{"formula": "V_O in TiN(001)/m-HfO₂(010)/TiN(001) with 3.7 additional O/nm²", "case": "N = 9.4×10¹³ cm⁻², 2.0 Å from the electrode's outermost plane at interface 1, site with 2 Hf and 1 Ti bonds", "xc": "r2SCAN meta-GGA", "remark": "one site in one model; only metastable here; includes a wider rearrangement of the stack; only its sign was checked against measurements", "ΔΦ_e, positive for increasing effective work function [eV]": -0.33}